Crystal	Symmetry	Case	Method	Remark	Result
RuLaBa<sub>2</sub>O<sub>6</sub>	P-1, triclinic	Ir replacing Ru (Ir<sub>Ru</sub>), 1 out of 4	BLYP	not the ground state; doubtful: the moment doesn't fit the electron count, so bands are partly filled on this k-mesh	net spin moment of the cell 6.831 μB; largest spin moment on one atom 1.843 μB
Ag2In2SeTe3	C2	I substituting for Te (site 1 of 2), 1 in 12	HSE06	-	calculated widest gap near the Fermi level 0.821 eV; calculated gap between filled and empty levels 0.000 eV
Sn<sub>2</sub>Ag<sub>2</sub>Ba<sub>3</sub>	-	(001) slab, thickness t ≈ 8 Å (ordered-cell indices), Pb substitution at the outermost Sn sites	PBEsol	-	mean distance to the nearest neighbour 3.052 Å; height between the outermost atoms 5.795 Å; distance from a replaced site to the nearest atom of the rest of the film 2.778 Å
Al<sub>3</sub>V<sub>5</sub>(100) surface	I-4m2, tetragonal	5.5 Å thick layer	HSE06	doubtful: it includes the strain energy of another functional's geometry	surface energy 2.52 J/m²
Au<sub>5</sub>Cr<sub>3</sub>	Cmmm, orthorhombic	-	PBEsol	not the ground state; doubtful: it relaxed to a cell whose proportions differ from the given one's by over 8%	Poisson's ratio (Hill average) 0.384; longitudinal speed of sound in a polycrystal 3.563 km/s; transverse speed of sound in a polycrystal 1.546 km/s; elastic Debye temperature 204.8 K
BaRuPtO6	P312	neutral O interstitial, 27-atom cell	PBEsol	-	density of states within about 0.4 eV of the Fermi level 0.453 states/eV per atom; spin polarisation near the Fermi level 32.28 %; net spin moment of the cell 5.946 μB; largest spin moment on one atom 1.200 μB
Ga<sub>3</sub>TlS<sub>4</sub>	I422, tetragonal	-	r2SCAN	-	formation energy -0.64 eV per atom
cubic Laves phase Co<sub>2</sub>Yb	-	neutral Co-on-Yb antisite (Co<sub>Yb</sub>), calculated in a cell of 24 atoms	r2SCAN	4f moments left out	density of states within about 0.4 eV of the Fermi level 0.893 states/eV per atom; spin polarisation near the Fermi level -71.62 %; net spin moment of the cell 24.56 μB; largest spin moment on one atom 1.913 μB
CrIr	P-6m2	Pd substituting for Ir, 1 in 18	r2SCAN+rVV10	-	density of states within about 0.4 eV of the Fermi level 0.899 states/eV per atom
TlLi<sub>2</sub>AsI<sub>6</sub>	R-3, rhombohedral	-	PBEsol	-	volume 35.8 Å³ per atom
Ga<sub>6</sub>PtSr	P4/mmm, tetragonal	neutral Ga monovacancy (V<sub>Ga</sub>) (9-fold site), calculated in a cell of 32 atoms	LDA	-	density of states within about 0.4 eV of the Fermi level 0.334 states/eV per atom
SrYGa4	I-4m2	-	PBEsol	-	density of states within about 0.4 eV of the Fermi level 0.565 states/eV per atom
stannite SnHgCu<sub>2</sub>Se<sub>4</sub>	I-42m, tetragonal	In replacing Sn (In<sub>Sn</sub>), 1 out of 5	r2SCAN+SOC	doubtful: it includes the strain energy of another functional's geometry	substitution energy -0.56 eV
Al<sub>2</sub>Au<sub>2</sub>Sr	-	(100) slab, thickness t ≈ 9 Å (ordered-cell indices), Ga substitution at the outermost Al sites	HISS+SOC	-	density of states within about 0.2 eV of the Fermi level 0.471 states/eV per atom
TiTa<sub>3</sub>Mg<sub>4</sub>N<sub>8</sub>	R-3m, rhombohedral	neutral Ti-on-Mg antisite (Ti<sub>Mg</sub>) (site 1 of 2), calculated in a cell of 32 atoms	HSE06	-	density of states within about 0.4 eV of the Fermi level 0.231 states/eV per atom
Ca<sub>4</sub>Sr<sub>2</sub>Ba	P3m1, trigonal	-	r2SCAN+SOC	doubtful: it includes the strain energy of another functional's geometry	formation energy 0.04 eV per atom
SrTiPt2Al	I-4m2	-	PBEsol	-	density of states within about 0.4 eV of the Fermi level 0.900 states/eV per atom
ReMo<sub>3</sub>TaS<sub>10</sub>	Cm, monoclinic	-	HSE06+D3(BJ)	-	calculated smallest direct gap 0.972 eV; hole mass (harmonic mean over directions) 1.194 m_e
MgTl2Cl4	C2/m	(110) surface, 10.8 Å film	HSE06	-	ionization energy 6.77 eV
Ga<sub>6</sub>Se<sub>5</sub>S	P3m1, trigonal	neutral Se monovacancy (V<sub>Se</sub>) (site 2 of 5), calculated in a cell of 36 atoms	r2SCAN+D3(BJ)	-	mean outward shift of the defect site's first shell of neighbours -0.336 Å; largest shift of a host atom 0.339 Å
V5InBC	Imm2	-	r2SCAN	-	bulk modulus 195 GPa
Cu<sub>3</sub>Zr(0001) surface	P6<sub>3</sub>/mmc, hexagonal	8.4 Å thick layer	r2SCAN	-	work function 4.27 eV
Zn<sub>5</sub>HgSe<sub>3</sub>Te<sub>3</sub>	P3m1, trigonal	neutral Se monovacancy (V<sub>Se</sub>) (site 3 of 3), calculated in a cell of 36 atoms	HSE06	-	mean outward shift of the defect site's first shell of neighbours -0.364 Å; largest shift of a host atom 0.650 Å
SnCa<sub>3</sub>F<sub>2</sub>	Cmcm, orthorhombic	Na replacing Ca (Na<sub>Ca</sub>) (4-fold site), 1 out of 12	SevenNet-0 (machine-learned potential)	-	substitution energy 0.56 eV
ordered MgSn<sub>0.5</sub>Ge<sub>0.5</sub>N<sub>2</sub>	Pc, monoclinic	-	PBEsol+D3(BJ)	doubtful: it includes the strain energy of another functional's geometry	formation energy -0.76 eV per atom
K<sub>4</sub>TlCs<sub>3</sub>S<sub>4</sub>	Pm, monoclinic	-	HSE06	doubtful	electron effective mass 1.34 electron masses
ZnHgCdSe<sub>3</sub>	P3m1, trigonal	neutral Hg monovacancy (V<sub>Hg</sub>) (site 1 of 2), pure-element reservoirs, 36-atom supercell	PET-MAD-S 1.6 (machine-learned potential)	-	formation energy 1.97 eV
hafnium indium carbide (Hf<sub>2</sub>InC)	R3m, rhombohedral	-	SevenNet-0 (machine-learned potential)	-	volume 17.9 Å³ per atom
Al<sub>4</sub>Ag<sub>2</sub>MoNb	Pmm2, orthorhombic	-	PBEsol	-	density of states within about 0.4 eV of the Fermi level 0.654 states/eV per atom
Sr2SiO4	Fddd	Sn substituting for Si, 1 in 6	SevenNet-0 (machine-learned potential)	-	substitution energy 4.90 eV
CuDySi(11-20) surface	P6<sub>3</sub>/mmc, hexagonal	6.1 Å thick layer	PBEsol	-	mean distance to the nearest neighbour 2.517 Å; distance between the film's outermost nuclei 4.208 Å; shortest distance between two atoms 2.304 Å
Ni<sub>2</sub>Pt<sub>2</sub>Fe(11-20) surface	R3m, rhombohedral	8.0 Å thick layer	PBEsol	-	density of states within about 0.2 eV of the Fermi level 1.331 states/eV per atom; spin polarisation near the Fermi level -62.23 %; largest spin moment on one atom 3.050 μB